Simulation summary

According to r2SCAN+rVV10, Ba₂Ag₂HfSe₅ [#12] has an electron effective mass me* along the b direction of 0.21 m_0, an electron effective mass me* at 9° from a of 0.86 m_0 and an electron effective mass in a direction tilted 9 degrees from the perpendicular to the ab plane of 2.2 m_0.